{"formula": "BaAg2SiS3Se", "sg": "P1", "xc": "rev-vdW-DF2", "calculated bandgap [eV]": 0.72}
{"formula": "BaRhGe3", "sg": "I4mm", "xc": "vdW-DF-C09", "average volume per atom [Å³ per atom]": 21.1}
{"formula": "AuZn5", "sg": "P-62m, No. 189", "case": "-0.5% isotropic strain within the (0001) plane", "xc": "BEEF-vdW", "mean density of states in a window of roughly ±0.2 eV centred on EF [states/eV per atom]": 0.249, "energy relative to the unstrained structure [meV/atom]": 0.317, "mean in-plane normal stress in the tension-positive convention [GPa]": -0.627}
{"formula": "In2GaNAs2", "sg": "I-4m2, No. 119", "xc": "DFT-r2SCAN", "calculated density [g/cc]": 5.892, "mean distance to the closest neighbouring atom [Å]": 2.344, "lattice constant a [Å]": 3.962, "unit cell dimension c [Å]": 16.64, "average nearest-neighbor distance at the 4-coordinate N site [Å]": 2.257}
{"formula": "Li3TaSe3S", "sg": "Cm", "xc": "DFT-PBEsol", "εs": 8.0}
{"formula": "ZnSb2Se", "sg": "R3m", "case": "on the lattice of ZnSb2Te", "xc": "HSE06+D3(BJ)", "calculated lowest direct bandgap [eV]": 0.180}
{"formula": "BeZn2CdSeTe3", "sg": "Pm, No. 6", "xc": "HSE12", "average volume per atom [Å³ per atom]": 27.0}
{"formula": "NiAg2Cu3", "sg": "P2/m", "xc": "TM", "remark": "doubtful: the cell isn't fully relaxed", "mean density of states in a window of roughly ±0.2 eV centred on EF [states/eV per atom]": 0.419}